H_O in a-InZnO (In:Zn = 1:1), defect charge state -1, H forming bonds of 1.83 Å with Zn and of 1.95 and 2.00 Å with In, minimum H–O separation 2.36 Å / r2SCAN (remark: a learned potential made the glass; this method's wavenumbers just missed their lab check) / frequency of the highest harmonic H mode 1306 1/cm / Bader charge of H -0.47 e
Sr–Sn pair (neutral atoms, isolated), pair energy minus the sum of the isolated-atom energies, lowest state found / scalar-relativistic PBE0 (remark: not checked against measurements) / energy relative to the separated atoms at R = 2.2 Å 2.699 eV / energy relative to the separated atoms at R = 2.4 Å 0.865 eV / energy relative to the separated atoms at R = 2.6 Å -0.437 eV / energy relative to the separated atoms at R = 2.8 Å -1.092 eV
polar orthorhombic (Pca21) HfO2 with uncompensated vacancies on 1.56% of the O sites, stress-free, Hf32O63 cell, lowest unconstrained path found for polarization reversal in 32 formula units / HSE06 on r²SCAN+rVV10 geometries (remark: not checked against measurements; a path that begins at a vacancy wasn't tried) / polarisation switching barrier 70.7 meV per formula unit
a-InGaZnO (In:Ga:Zn = 1:1:4), O atom (bonded to 1 In, 1 Ga and 2 Zn; 3.23 Å from the defect) at an O vacancy holding two H (charge +2; as one H on metal and a hydroxyl; the missing O was bonded to 1 Ga and 2 Zn; nearest metals Ga at 1.8 Å, Zn at 1.9 Å, Zn at 2.9 Å, Ga at 3.3 Å and Zn at 3.4 Å) / r2SCAN (remark: not checked against measurements; a learned potential made the glass; without the cell's charged background, about 0.2 eV higher per unit of positive charge; with the core hole its sign may differ) / O 1s BE shift (initial state only) vs. mean O BE of the defect-free film -0.20 eV / initial-state contribution to the O 1s binding energy shift, referenced to the same atom with no defect present 0.13 eV
gas-phase dissociation Mo(CO)3(CNMe)⁺ → Mo(CO)2(CNMe) + CO⁺, CNMe: methyl isocyanide / ωB97M-V//ωB97X-D3(BJ) (remark: not checked against measurements; far from the other functionals) / reaction energy for dissociation at 0 K 9.05 eV
Ga dangling bond (backed by three N) with added OH near the interface of SiO2 on the polar faces of GaN, depth 0.7 Å in the GaN, Ga-polar (0001) face against SiO2, interface 1 / TASK (remark: one site in one model; shallow levels aren't counted; a lower structure may be missing; the passivant also bonds to other atoms; the defect moves or rebonds away from this site) / equilibrium trap charge state with the Fermi level at Ev of GaN 2 e / thermodynamically stable charge state at EF = E_CBM in GaN 0.00 e
gaseous SiCl4(PMe3)⁻, doublet, anion of: tetrachloro(trimethylphosphine)silicon / ωB97X-D3(BJ) / zero-point energy correction 3.275 eV
reaction Ta(O)H2(g) → TaH2(g) + O(g) / r²SCAN-D4//ωB97X-D3(BJ) (remark: not checked against measurements; a ground state's spin is unsure) / energy required to break the bond at T = 0 K 8.60 eV
m-hafnium(IV) oxide, O-site C adjacent to an O vacancy (C_O–V_O), charge -1, spin 1/2, on the O site with 4 Hf at a mean 2.20 Å and the O site with 3 Hf at a mean 2.08 Å, about C1 symmetry, nucleus: O with 3 Hf at 2.05 to 2.14 Å, 3.61 Å from the atom with the most spin / r²SCAN on HSE06 geometries / ¹⁷O CQ 0.85 MHz / spin density integrated over the atom's Voronoi cell 0.040 electrons
otherwise H-covered Si(001)-2×1, band of the Si-Cl stretch of Cl bonded to Si (mixed with the motion of the slab's own bonds; one mode per cell) at the reacting site before the step Cl* + H* → HCl(g) (with one atom from each of two neighbouring top atoms that aren't dimerised (SiH-Cl and SiH-H); each site atom also has an outer H), 2.4 nm² cell / r²SCAN+rVV10 / ν̃_harm 533 1/cm / harmonic wavenumber ν̃ of the deuterated analogue (D instead of H) 525 1/cm
electron-attachment-induced fragmentation of vapor-phase WOS into WO⁻ and neutral S / CCSD(T)//ωB97X-D3(BJ) (remark: not checked against measurements; some of this molecule's thresholds have a large triples correction; a ground state's spin is unsure) / thermodynamic energy threshold E_thr at 0 K 3.76 eV
an extra Al atom in amorphous Sc2O3, charge +3, mean over cells / DD-PBE0 on r²SCAN geometries (remark: not checked against measurements; a learned potential made the glass; a lower path may be missing) / Em for migration 10 Å away from the lowest-energy site 3.87 eV